Computed values

compound	space group	case	theory	result
Cr<sub>3</sub>Ta<sub>4</sub>	P6/mmm, no. 191	neutral Ta monovacancy (14-fold site), cell size N<sub>atoms</sub> = 28	DFT (r2SCAN)	density of states within about 0.4 eV of the Fermi energy 0.820 states/eV per atom
LaMg<sub>2</sub>Si<sub>2</sub>	I4/mmm, no. 139	Si-site As, 10% As doping	SG4	density of states within about 0.4 eV of the Fermi energy 0.418 states/eV per atom
GeSi<sub>4</sub>Sn	P3m1, no. 156	neutral Si antisite on the Sn site (next to 3 Ge and 1 Si), cell size N<sub>atoms</sub> = 36	DFT (r2SCAN)	density of states within about 0.4 eV of the Fermi energy 0.040 states/eV per atom
AlFeIrMn	R3m, no. 160	Fe-site Co, 1 of 8 replaced	DFT (r2SCAN)	density of states within about 0.4 eV of the Fermi energy 0.678 states/eV per atom; spin polarization ratio near the Fermi energy -18.16 %; total magnetization of the cell 12.79 μB; largest on-site spin moment 3.486 μB
D03 Fe3Ga	Fm-3m	Be substituting for Fe (next to 4 Fe and 4 Ga), 1 in 24	DFT-PBEsol	density of states within about 0.4 eV of the Fermi energy 0.920 states/eV per atom; spin polarization ratio near the Fermi energy -22.70 %; total magnetization of the cell 44.36 μB; largest on-site spin moment 2.392 μB
PtZn<sub>3</sub>	Pm-3m, no. 221	neutral H interstitial defect, cell size N<sub>atoms</sub> = 32	MGGAC	density of states within about 0.4 eV of the Fermi energy 0.244 states/eV per atom
AuCu<sub>4</sub>	C2/m, no. 12	neutral Cu monovacancy, cell size N<sub>atoms</sub> = 30	EV93	density of states within about 0.4 eV of the Fermi energy 0.295 states/eV per atom
NiZn2O4	Imma	neutral O vacancy (next to 2 Ni and 2 Zn), 28-atom cell	r2SCAN-L	density of states within about 0.4 eV of the Fermi energy 0.286 states/eV per atom; spin polarization ratio near the Fermi energy 11.99 %; total magnetization of the cell 2.511 μB; largest on-site spin moment 0.697 μB
NbSe2	P-6m2	Ir substituting for Nb (site 1 of 3), 1 in 12	rVV10	density of states within about 0.4 eV of the Fermi energy 0.683 states/eV per atom
Co<sub>3</sub>FePd<sub>4</sub>Pt	Cm, no. 8	-	hybrid DFT (HSE06)	density of states within about 0.4 eV of the Fermi energy 0.362 states/eV per atom; spin polarization ratio near the Fermi energy -47.21 %; largest on-site spin moment 3.623 μB
Al<sub>4</sub>NiPt<sub>2</sub>Ru	I4/mmm, no. 139	neutral Ru antisite on the Ni site, cell size N<sub>atoms</sub> = 32	DFT (r2SCAN)	density of states within about 0.4 eV of the Fermi energy 0.293 states/eV per atom
Cu<sub>3</sub>IrNiTa	R3m, no. 160	-	LAK	density of states within about 0.4 eV of the Fermi energy 0.572 states/eV per atom
NiSi<sub>2</sub>V<sub>2</sub>	C2/m, no. 12	Ni-site Cu, 1 of 6 replaced	DFT-PBEsol	density of states within about 0.4 eV of the Fermi energy 0.682 states/eV per atom
Al<sub>4</sub>Ru<sub>5</sub>W	P4/mmm, no. 123	neutral Ru antisite on the W site, cell size N<sub>atoms</sub> = 40	DFT (r2SCAN)	density of states within about 0.4 eV of the Fermi energy 0.658 states/eV per atom
ZrTi2VS8	P-1	neutral Ti vacancy (site 1 of 2), 36-atom cell	DFT (r2SCAN)	density of states within about 0.4 eV of the Fermi energy 0.341 states/eV per atom; total magnetization of the cell 0.000 μB; largest on-site spin moment 0.000 μB
Ti6Ir7Al16	Fm-3m	Au substituting for Ir (site 1 of 2), 1 in 7	DFT (r2SCAN)	density of states within about 0.4 eV of the Fermi energy 0.388 states/eV per atom